Calculated properties

Compound	Space group	Case	Functional	Adsorption energy of H2O by a learned potential, on a structure that it relaxed and DFT didn't [eV]	Adsorption energy of NH3 by a learned potential, on a structure that it relaxed and DFT didn't [eV]	Adsorption energy of H2O less that of NH3 by a learned potential, on a structure that it relaxed and DFT didn't [eV]
tungsten diboride (WB₂)	R3̄m	(101̄7)-oriented surface, slab: large	learned potential, on a structure that it relaxed and DFT didn't	-0.87	-1.52	0.65
ReB2-type RuB2	P63/mmc	(10-10) surface, slab: large	learned potential, on a structure that it relaxed and DFT didn't	-0.70	-1.58	0.89